Calculated properties

Formula & Symmetry & Method & Remark & E_mix (ref. YTiNO2 and LuTiNO2, both I212121) [meV/atom] \\
\hline
YLuTi2N2O4 & C2, No. 5 & HSE06 hybrid DFT & doubtful: it includes the strain energy of another functional's geometry & -0.460 \\